Simulation summary

compound & space group & functional & average volume per atom [Å³/atom] \\
\hline
RaAuOF & P4/nmm & HSE06 & 18.4 \\